DFT results

Crystal & Symmetry & System & Method & Remark & Result & experiment \\
\hline
spinel cobalt orthosilicate & - & P = 8 GPa & GGA-PBE & - & density of electronic states g(E) within roughly 0.4 eV on either side of the Fermi level 0.574 states/eV per atom; spin polarization near E$_F$ -96.72 %; largest local magnetic moment (spin contribution) 2.586 Bohr magnetons & Co2SiO4 (orthorhombic, Pnma) at ambient pressure: ordered moment 3.3 μB (for Co, 4.2 K) \\
MnFeNiO4 & Imma & - & r²SCAN & - & density of electronic states g(E) within roughly 0.4 eV on either side of the Fermi level 0.256 states/eV per atom; spin polarization near E$_F$ 99.99 %; largest local magnetic moment (spin contribution) 3.788 Bohr magnetons & - \\
NbCr$_3$Ta$_2$C$_6$ & Pmmm, No. 47 & +1.5% axial strain along [010] at fixed cross-section & GGA-PBEsol & doubtful & density of electronic states g(E) within roughly 0.4 eV on either side of the Fermi level 0.523 states/eV per atom & - \\
HfTa2Nb2C5 & P1 & P1 order & GGA-PBEsol & - & density of electronic states g(E) within roughly 0.4 eV on either side of the Fermi level 0.311 states/eV per atom; ΔE vs. Cm order -2.578 meV atom⁻¹ & - \\
Mo$_3$Nb$_2$HfN$_6$ & P$\bar{6}$m2, No. 187 & ordered, space group P$\bar{6}$m2, 33% unlike pairs & LAK & - & density of electronic states g(E) within roughly 0.4 eV on either side of the Fermi level 0.436 states/eV per atom & - \\
MoTaHfC$_3$ & C2/c, No. 15 & - & GGA-PBE & - & density of electronic states g(E) within roughly 0.4 eV on either side of the Fermi level 0.397 states/eV per atom; ΔE vs. Imm2 order 0.585 meV atom⁻¹ & - \\
divanadium carbide & Fd$\bar{3}$m, No. 227 & in the Ti$_2$C lattice & GGA-PBEsol & doubtful & density of electronic states g(E) within roughly 0.4 eV on either side of the Fermi level 1.218 states/eV per atom & - \\
Al$_6$CuPt$_2$Ti$_3$ & Imm2, No. 44 & +3% (010) biaxial strain & GGA-PBE & - & density of electronic states g(E) within roughly 0.4 eV on either side of the Fermi level 0.537 states/eV per atom & - \\
NbTaN$_2$ & P$\bar{6}$, No. 174 & -3% strain applied along the [0001] axis & GGA-PBEsol & - & density of electronic states g(E) within roughly 0.4 eV on either side of the Fermi level 0.122 states/eV per atom & - \\
NbTaSi$_2$C$_4$ & P3m1, No. 156 & ordered, space group P3m1, 30% unlike pairs & LDA & - & density of electronic states g(E) within roughly 0.4 eV on either side of the Fermi level 0.348 states/eV per atom & - \\
L12 triiron aluminide & - & moments aligned ferromagnetically & AM05 & - & density of electronic states g(E) within roughly 0.4 eV on either side of the Fermi level 0.741 states/eV per atom; spin polarization near E$_F$ -30.02 %; largest local magnetic moment (spin contribution) 2.292 Bohr magnetons & Fe3Al (Fm-3m): ordered moment 1.46 μB (for Fe, Fe II site, average) \\
Al$_2$Zr$_4$CN & P$\bar{3}$m1, No. 164 & - & GGA-PBEsol & - & density of electronic states g(E) within roughly 0.4 eV on either side of the Fermi level 0.377 states/eV per atom & - \\
Pb$_4$SnSi & P3m1, No. 156 & - & GGA-PBE & - & density of electronic states g(E) within roughly 0.4 eV on either side of the Fermi level 0.303 states/eV per atom & - \\
W4Mo3N7 & P3m1 & - & GGA-PBE & - & density of electronic states g(E) within roughly 0.4 eV on either side of the Fermi level 0.550 states/eV per atom & - \\
TiHfGe$_2$ & Pmma, No. 51 & - & r2SCAN+rVV10 & - & density of electronic states g(E) within roughly 0.4 eV on either side of the Fermi level 0.455 states/eV per atom & - \\
B2 MnZn & Pm-3m & - & GGA-PBE & - & density of electronic states g(E) within roughly 0.4 eV on either side of the Fermi level 0.597 states/eV per atom; largest local magnetic moment (spin contribution) 3.342 Bohr magnetons & Mn0.50Zn0.50 (alloy, β1, CsCl type, Pm-3m): ordered moment 3.4 μB (for Mn, canted, total Mn moment, neutron diffraction) \\